{"formula": "monoclinic Ag2 S2 Se2 Sn1 Zn1", "sg": "C2, No. 5", "case": "(011) surface", "xc": "r2SCAN+rVV10", "specific surface energy [J/m2]": 0.5}
{"formula": "trigonal Ag2 Ca1 Te2", "sg": "P-3m1, No. 164", "case": "(10-13) surface", "xc": "r2SCAN", "specific surface energy [J/m2]": 0.3}
{"formula": "CsCl-type TiZn", "case": "(210) surface", "xc": "r2SCAN", "specific surface energy [J/m2]": 2.2}
{"formula": "trigonal Na1 Rh1 Te2", "sg": "P-3m1, No. 164", "case": "(10-11) surface", "xc": "r2SCAN", "specific surface energy [J/m2]": 0.5}